DFT results

r2SCAN ΔSCF on r2SCAN+rVV10 geometries run on Ir(111)-(2×2) with 0.25 ML of O in fcc sites, surface Ir atom (bonded to H and 9 Ir; 1.2 Å below the adsorbate-free surface's top heavy atom) beside reacted PH3 (split into HP (on Ir and O), OH (with O from the slab, with no bond to the surface) and H (on Ir)), adsorbate coverage of 0.98 per nm² (remark: its lab check passed, but had no case like this; other products may be lower) finished: Ir 4f7/2 core-level binding energy relative to E_F (calibrated against one experimental peak) = 60.19 eV, XPS chemical shift of Ir 4f7/2 from the substrate component = -0.62 eV, initial-state contribution to the Ir 4f7/2 core-level shift relative to the substrate peak = -0.65 eV, final-state contribution to the Ir 4f7/2 core-level shift relative to the substrate peak = 0.03 eV
r2SCAN+rVV10 run on a free-standing (111) film of 5 cation layers cut from cubic P-43m HfO2, at -1.5% biaxial strain, bare, held to its symmetry (remark: not checked against measurements; keeps its phase only while its symmetry is held) finished: surface stress f_xx (x along the 7.05 Å cell edge, tensile > 0) = 5.79 N/m, surface stress σ_s perpendicular to the 7.05 Å cell vector (negative if compressive) = 5.78 N/m, surface shear stress magnitude along the 7.05 Å cell vector = 0.01 N/m
LC-ωPBE-D3(BJ)/SMD//B3LYP-D4 run on breaking of the Al-O bond in a cluster model of Al₂O₃, Al(OH)₂(H₂O)-OAl(OH)₂(H₂O), on reaction with Cl⁻ in the aqueous phase, 3 additional explicit waters, etchant concentration 1 mol/L, via initial coordination of the entering group to the metal (remark: this method missed its lab check; includes the metal's uptake of water; the metal may hold too few waters; forms with a further bridge, which can be much lower, were left out) finished: Gibbs free energy of the reactant complex relative to the separated reactants at 25 °C = -6.6 kJ mol⁻¹, activation free energy from the separated reactants to the first transition state (Al–Cl bond formation) at 25 °C = 11.9 kJ mol⁻¹, free energy at 25 °C of the intermediate with the bond unbroken and a new non-aqua ligand on the metal centre, relative to the isolated reactants = 3.8 kJ mol⁻¹, free energy of the second transition state (Al–O bond breaking) relative to the isolated reactants at 25 °C = 35.5 kJ mol⁻¹, ΔG(separated reactants → product complex) at 25 °C = 17.1 kJ mol⁻¹
transition-state theory on optB88-vdW//r2SCAN+rVV10 run on amorphous SiO₂ surface with an OH density of 4.1 nm⁻², reaction O-H* + HfCl4 → O-HfCl3* + HCl at a full inhibitor layer of acetic acid (bound by AcOH + OH* → C2H3O2* + H2O; 3.4 per nm²), less one molecule per cell,, A = 1.45 nm², P = 10 Pa (remark: not checked against measurements; one patch of a glass that a learned potential made; the slab has a lower form; with estimated vibrations) finished: log10 of the net rate per site in s⁻¹ at 150 °C, ignoring competing reactions = 3.9, log10 of the net rate per site in s⁻¹ at 250 °C, ignoring competing reactions = 3.9, log10 of the net rate per site in s⁻¹ at 350 °C, ignoring competing reactions = 3.4
r2SCAN+rVV10 run on otherwise hydrogen-terminated Si(110) surface, gain peak (mostly the Si-H stretch of SiH2 bonded to two Si) in the infrared difference spectrum (after less before, reacting groups only, field normal to the surface, 20 cm-1 line width) of the step Si2H6(g) → Si2H5* + H* (at two bonded surface atoms (bare Si and bare Si)), 1.3 nm² surface cell (remark: the product may have lower forms) finished: ω_harm = 2153 cm-1
PBEsol ΔSCF on r2SCAN+rVV10 geometries run on bare amorphous InGaZnO4, surface Ga atom (bonded to 3 O, and to F of the adsorbate; 1.6 Å below the adsorbate-free surface's top heavy atom) beside reacted F2 (split into F (on Ga and Zn) and F (on Zn)), coverage 0.86 per nm² (remark: its lab check passed, but had no case like this; one small patch, and a learned potential made the glass; other products may be lower) finished: XPS chemical shift of Ga 2p3/2 from the substrate component = 0.05 eV
r2SCAN+rVV10//rev-vdW-DF2 run on reaction Mo(acac)3(g) + 9/2 CH3CH2OH(g) → Mo(s) + 21/2 CH3CHO(g) + 3/2 C2H4(g), acac: acetylacetonate (remark: this method missed its lab check, putting depositions too far uphill) finished: reaction energy from total electronic energies = 8.63 eV, Gibbs free energy of reaction at 200 °C and 1 bar partial pressure of each gas = 2.20 eV, Gibbs free energy of reaction at 300 °C and 1 bar partial pressure of each gas = 1.05 eV, Gibbs free energy of reaction at 400 °C and 1 bar partial pressure of each gas = -0.09 eV
ωB97M-V//ωB97X-D3(BJ) run on metathesis reaction AlH(CH₃)₂ + AlCl₃ → AlH(CH₃)Cl + Al(CH₃)Cl₂ in the gas phase (remark: not checked against measurements) finished: Δ_rH(298 K) = -31.8 kJ mol⁻¹, Δ_rG(100 °C, 1 bar) = -37.1 kJ mol⁻¹, Δ_rG(200 °C, 1 bar) = -38.5 kJ mol⁻¹, Δ_rG(300 °C, 1 bar) = -39.8 kJ mol⁻¹, Δ_rG(400 °C, 1 bar) = -41.2 kJ mol⁻¹
harmonic transition-state theory on optB88-vdW//rev-vdW-DF2 run on the reaction CF3* → CF2* + F* on Ru(0001) (remark: the same calculation in rev-vdW-DF2 missed its lab check on barriers) finished: log10 of the forward rate constant in s⁻¹ at 200 °C = 11.9, log10 of the forward rate constant in s⁻¹ at 300 °C = 12.1, log10 of the forward rate constant in s⁻¹ at 400 °C = 12.2, log10 of the reverse rate coefficient in s⁻¹ per surface site at 300 °C, for unit coverages of the reacting species = 6.9
HSE06 run on monoclinic CoSb₂, r²SCAN geometry, b < a < c setting finished: ⟨v_F⟩ = 4.56 ×10⁵ m/s
a collision-limit estimate on ωB97M(2)//PBE0-D3(BJ) run on gas-phase reaction SiCl3(OtBu) → SiCl2(OtBu) + Cl (remark: not checked against measurements) finished: log10 of the upper limit to the high-pressure-limit rate constant (s⁻¹) at 200 °C = -34.5, log10 of the upper limit to the high-pressure-limit rate constant (s⁻¹) at 300 °C = -25.4, log10 of the upper limit to the high-pressure-limit rate constant (s⁻¹) at 400 °C = -19.1
rev-vdW-DF2 run on layer of CH₃C adsorbed on the nickel/silicon-terminated (010) face of NiSi (indexed with b < a < c), supercell area of 1.16 nm² (remark: not checked against measurements) finished: adsorbate formation energy averaged over the layer, 0.9 nm⁻², with chemical potentials set by CH₄(g) and H₂(g) = 1.44 eV, adsorbate formation energy averaged over the layer, 1.7 nm⁻², with chemical potentials set by CH₄(g) and H₂(g) = 1.45 eV, adsorbate formation energy averaged over the layer, 3.5 nm⁻², with chemical potentials set by CH₄(g) and H₂(g) = 1.52 eV
r2SCAN run on amorphous In-Zn-O with In:Zn = 1:5, O atom (bonded to 4 Zn; 2.77 Å from the defect) at interstitial H (charge -1; as a hydroxyl; nearest metals Zn at 2.4 Å, Zn at 2.5 Å, Zn at 2.5 Å, Zn at 2.6 Å and Zn at 2.7 Å) (remark: not checked against measurements; a learned potential made the glass; metals trap two of the electrons, and in HSE06 such forms are almost never as stable as charge +1; includes a lasting rearrangement of the glass; without the cell's charged background, about 0.2 eV higher per unit of positive charge; with the core hole its sign may differ) finished: initial-state ΔBE(O 1s) vs. the O mean in the defect-free film = -0.17 eV, initial-state O 1s core-level shift (CLS) from the same atom's binding energy in the pristine structure = 0.03 eV
a mean-field microkinetic model on RPBE//rev-vdW-DF2 (worse than guessing on published processes) run on thermal ALD of RhSi on Si-terminated MnP-type RhSi(011) (axes b < a < c) from [RhCl(CO)2]2, then SiH2Cl2, doses: 10 Pa for 2 s then 100 Pa for 10 s, with 5 s purges (remark: this model missed its lab check; growth from the precursor alone may be false; the model has no sink for the precursor's carbon, so any that stays limits growth; some by-products' volatility is assumed; saturation is unsure, as dense layers rebuild the surface; a dose's limit may be the assumed depth at some temperatures) finished: minimum ALD-window substrate temperature (50–400 °C scanned) = 325 °C
ωB97M-V//ωB97X-D3(BJ) run on the gas-phase dissociation c-C4H3F5⁺ → C4H3F4⁺ (SMILES F[C]1CC(F)C1(F)F) + F, parent molecule: 1,1,2,2,3-pentafluorocyclobutane (remark: not checked against measurements) finished: reaction energy for dissociation at 0 K = 3.14 eV
r2SCAN+rVV10 run on wurtzite Ga0.75Sc0.25N with In on 4.17% of the cation sites, stress-free, one quasi-random Ga34Sc12In2N48 cell finished: effective coordination number around N = 3.9, average bond length of N = 1.985 Å
r2SCAN-D4//ωB97X-D3(BJ) run on fragmentation of gaseous C₃F₈ into C₂F₅ and CF₃⁻ upon electron capture, parent molecule: octafluoropropane (remark: not checked against measurements) finished: thermochemical onset at 0 K = 2.09 eV
LC-ωPBE-D3(BJ)/SMD//B3LYP-D4 run on aqueous cleavage of the Si-O bond of SiF2-O in the ring SiF2O(SiH2O)2 (a cluster model of strained SiO2) by HF with H3O⁺, 3 additional explicit water molecules, 1 M preassociated etchant, associative pathway (remark: this method missed its lab check) finished: Gibbs free energy of the reactant complex relative to the separated reactants at 25 °C = 27.7 kJ mol⁻¹, Gibbs energy of activation for TS1 measured from the separated reactants (Si-F formation and H transfer, 25 °C) = 65.7 kJ mol⁻¹, ΔG for forming the first intermediate, an adduct, from the separate reactants at 25 °C = 54.8 kJ mol⁻¹, relative free energy at 25 °C of the adduct formed as the second intermediate, with the sum of the isolated reactants set to zero = 39.8 kJ mol⁻¹, ΔG(separated reactants → product complex) at 25 °C = 17.4 kJ mol⁻¹
ωB97M-V//r2SCAN+rVV10 with a CCSD(T) cluster correction run on β-Si₃N₄(0001) surface with 6.0 NH₂ and 6.0 NH groups per nm², etch step (*N)Si(OH)3 + HCOOH(g) → *NH + Si(OCHO)(OH)3(g) (HCOOH breaking the last Si-N back bond; once the site has reacted with 2 H2O), 1.50 nm² supercell (remark: not checked against measurements) finished: pre-reaction adsorption energy, negative for a bound state = -0.81 eV, energy of reaction between the separated reactants and the separated products = 0.02 eV, reaction energy to the adsorbed products, referenced to the separated reactants, excluding desorption = -1.14 eV, product desorption energy = 1.16 eV
B2GP-PLYP-D3(BJ)//ωB97X-D3(BJ) run on electron-induced heterolytic cleavage AsHI → AsH⁺ + I⁻ in the gas phase (remark: not checked against measurements) finished: thermochemical onset at 0 K = 8.62 eV
r2SCAN+rVV10 run on hydroxylated (-111) surface of monoclinic ZrO₂ with 4.5 bridging OH groups per nm², band of the antisymmetric Si-C stretch of CH3 bonded to Si (mixed with the rock of CH3 bonded to Si; one mode per cell) at the reacting site after the step O-H* + SiMe3(NMe2) → O-SiMe3* + HNMe2, 1.3 nm² surface cell (remark: the product may have lower forms) finished: average bond length for the stretching mode = 1.869 Å, bond-parallel Cartesian force constant k_∥ between the two bonded atoms = 14.5 eV/Å², participation of the named motion in the band = 48 %
r2SCAN+rVV10//rev-vdW-DF2 run on AlH₂Cl adsorbed on the Al/Sc-terminated Al₃Sc(111) surface (remark: the same calculation in rev-vdW-DF2 missed its lab check; some starts fell apart, so it may be short-lived) finished: binding energy to the surface (negative if bound) = -1.90 eV, formation energy (reference species: Al(s), HCl(g), H₂(g)) = -1.99 eV
rev-vdW-DF2 run on CH₃CH₂CHC* on Si-terminated CoSi₂(111) (remark: this method missed its lab check) finished: formation energy with CH₄(g) and H₂(g) as reference states = 3.75 eV
ωB97X-D3(BJ) run on gas-phase reaction NH3 + cyclo[CH2SiH2CH2SiH2] → CH3SiH2CH2SiH2NH2, second reactant: a molecular model of a carbosilane ring of two Si; surface modeled: a low-k organosilicate finished: length of the reacting H–N bond in the first reactant = 1.01 Å, Mayer bond order in reactant 1 of the H–N bond involved in the reaction = 1.00, length of the silicon–carbon bond that reacts in the second reactant = 1.89 Å, Mayer bond order (MBO) of the reactive Si–C bond in the second reactant = 1.03, reaction-site Si charge in the second reactant from Hirshfeld population analysis = 0.34 e
HSE06 on r2SCAN geometries run on amorphous Ga-Zn-O with Ga:Zn = 5:1, O atom (bonded to 2 Ga and 1 Zn; 3.17 Å from the defect) at an O vacancy holding two H (charge +2; as one H on metal and a hydroxyl; the missing O was bonded to 2 Ga and 2 Zn; nearest metals Ga at 1.8 Å, Zn at 2.2 Å, Ga at 2.3 Å, Zn at 2.5 Å and Ga at 3.2 Å) (remark: such values missed their lab check; a learned potential made the glass) finished: ¹⁷O QCC (C_Q) = 6.03 MHz
r2SCAN+rVV10 run on Pca2₁ ZrO₂ with 6.25% Te on the cation sites, stress-free, single Zr₃₀Te₂O₆₄ special quasirandom structure, collective polarization reversal through the Pbcm intermediate with oxygen crossing the cation planes (remark: not checked against measurements) finished: activation barrier for ferroelectric switching = 145.7 meV per formula unit, ΔE between final and initial polarization states, E_final − E_initial, with dopants kept on their original sites = 0.1 meV per formula unit, switched charge density along c divided by two (P_s) = 69.7 μC/cm²
RPBE//r2SCAN+rVV10 run on bare Pt(111) surface, 0.80 nm² supercell (remark: r2SCAN+rVV10's magnetism here may be an artefact) finished: WF = 5.50 eV
rev-vdW-DF2//r2SCAN+rVV10 run on non-crystalline Al₂O₃ with an areal fluorine density of 7.2 atoms nm⁻², reaction F* + MoOCl4 → Cl* + MoOFCl3, surface cell area 1.11 nm² (remark: not checked against measurements; one patch of a glass that a learned potential made; the slab has a lower form) finished: energy change of reaction from isolated reactants to adsorbed products = -0.15 eV, E(separated products) − E(separated reactants) = 0.14 eV, desorption energy of the gaseous by-product = 0.29 eV
r2SCAN+rVV10 run on phosphorus ad-atom on a single freestanding sheet of 2H-phase MoTe₂ (remark: such values missed their lab check) finished: transition level ε(2+/+) measured from the VBM = -0.42 eV, transition level ε(2+/+) measured down from the CBM = 1.59 eV, defect level ε(+2/+1) with respect to the vacuum level = -5.50 eV, transition level ε(+/0) measured from the VBM = 0.00 eV, transition level ε(+/0) measured down from the CBM = 1.18 eV, defect level ε(+1/0) with respect to the vacuum level = -5.08 eV
RPBE on rescaled r2SCAN geometries run on NiAl (space group Pm-3m), free-standing 0.43 nm thick (100) film, 3 atomic layers, both faces Al-terminated, 300 K, current along [010] (remark: not checked against measurements) finished: ballistic conductance per unit width G/W = 7.99 G₀/nm, ballistic conductance per unit area = 1.42 ×10¹⁵ S/m², area-normalized ballistic conductance relative to bulk = 1.47, conductivity ratio σ/σ_bulk assuming equal, constant relaxation times = 1.41
r2SCAN+rVV10 run on P21/c ZrO₂ with 18.8% of the cations replaced by Fe, charge-balanced by O vacancies at 4.69% site concentration, stress-free, Zr₂₆Fe₆O₆₁ SQS supercell, one configuration (remark: not checked against measurements; an electronic state is unsure) finished: shortest pseudocubic lattice parameter = 5.126 Å, intermediate axis length of the pseudocubic unit cell = 5.150 Å, longest pseudocubic lattice parameter = 5.293 Å
scalar-relativistic r2SCAN run on isolated neutral Cl–Ca atom pair, lowest-energy spin-unrestricted solution found finished: ⟨S²⟩ value at R = 1 Å = 3.75, ⟨S²⟩ value at R = 1.1 Å = 0.76, ⟨S²⟩ value at R = 1.2 Å = 0.76, ⟨S²⟩ value at R = 1.3 Å = 0.77, ⟨S²⟩ value at R = 1.4 Å = 0.75, ⟨S²⟩ value at R = 1.5 Å = 0.75